{"compound": "Sc3Se2Te2", "space_group": "C2/m", "method": "HSE06", "Debye temperature from elastic constants [K]": 289.1}